Simulation summary

DFT (r2SCAN) gives ScWN3 (001) (P21/m) (slab thickness = 15.0 Å) a surface energy of 1.10 J/m².

DFT (r2SCAN) gives MgIrO4 (001) (P21/c) (slab thickness = 5.0 Å) a surface energy of 1.29 J/m².

PET-MAD-S 1.6 (machine-learned potential) predicts that Pd5Ag3 (110) (Fmmm) (slab thickness = 9.1 Å) has a surface energy of 1.26 J/m².

DFT (PBEsol) gives Y3Rh2In (110) (P4/mmm) (slab thickness = 7.2 Å) a surface energy of 1.23 J/m².

DFT (PBEsol) predicts that the (110) surface of LaYNiCu (F-43m) (7.3 Å film) has a surface energy of 1.01 J/m².

hybrid DFT (HSE06) gives Nb3MoRu2 (100) (Cmmm) (slab thickness = 8.9 Å) (remark: doubtful: it includes the strain energy of another functional's geometry) a surface energy of 2.75 J/m².

hybrid DFT (HSE06) gives Co4CuSe8 (001) (F-43m) (slab thickness = 14.6 Å) (remark: doubtful: it includes the strain energy of another functional's geometry) a surface energy of 0.53 J/m².

BEEF-vdW predicts that ScGaN2 (010) (C2/m) (slab thickness = 7.7 Å) (remark: doubtful: it includes the strain energy of another functional's geometry) has a surface energy of 2.27 J/m².

HISS predicts that the (010) surface of Hf2CoAu (P21/m) (8.3 Å film) (remark: doubtful: it includes the strain energy of another functional's geometry) has a surface energy of 2.11 J/m².

hybrid DFT (HSE06) gives a (001)-oriented surface of hafnium monoboride (HfB) (Cmcm) (slab thickness = 8.0 Å) (remark: doubtful: it includes the strain energy of another functional's geometry) a surface energy of 2.87 J/m².

SevenNet-0 (machine-learned potential) gives the (11-20) surface of YScAsTe (R3m) (4.0 Å film) a surface energy of 0.69 J/m².

DFT (PBEsol) predicts that ZrMoSi (100) (Pnma) (slab thickness = 13.9 Å) has a surface energy of 3.10 J/m².

MS-PBEl gives V2Ru2Ga (001) (Cmcm) (slab thickness = 8.3 Å) (remark: doubtful: it includes the strain energy of another functional's geometry) a surface energy of 2.54 J/m².

DFT (PBEsol) predicts that Ni2H (10-11) (P-3m1) (slab thickness = 9.6 Å) has a surface energy of 1.95 J/m².

PET-OMAD-S (machine-learned potential) gives La2Rh2Zn (001) (C2/c) (slab thickness = 3.8 Å) a surface energy of 1.24 J/m².

r2SCAN+SOC predicts that LuAgTe2 (100) (P-421m) (slab thickness = 3.4 Å) (remark: doubtful: it includes the strain energy of another functional's geometry) has a surface energy of 0.58 J/m².